formula  symmetry  system  method  remark  result
Ta2Co  I4/mcm  Mo substituting for Co, 1 in 8  r2SCAN  -  lattice constant a 6.124 Å; lattice constant c 5.011 Å; mean distance from the doped site to its 10 nearest neighbours 2.666 Å; change in volume per atom 2.402 %
Ca₄La₂As₃O₂  #139  neutral O self-interstitial (Oᵢ), 44-atom cell, from the pure elements  optB86b-vdW  doubtful: it includes the strain energy of another functional's geometry  formation energy -5.3 eV
CaNiGa₂(110)  #63  3.7 Å film  SG4  -  work function 3.2 eV
NaMnCl3  R-3  neutral Cl interstitial, 30-atom cell  r2SCAN  -  net spin moment of the cell 29 μB; largest spin moment on one atom 4.562 μB
Sc₆Sn₂N  #225  -  PBEsol  -  density of states within about 0.4 eV of the Fermi level 1.044 states/eV per atom
HgZn₄Se₂Te₃(112̄0)  #160  4.2 Å film  HSE06  -  surface energy 0.2 J/m²
In3Ga3S2Te4  Cm  Se substituting for S (site 1 of 2), 1 in 6  rVV10  -  substitution energy 0.2 eV
K₄AgAuBr₁₀  #99  -  MS1  doubtful  mean electron effective mass 0.31 electron masses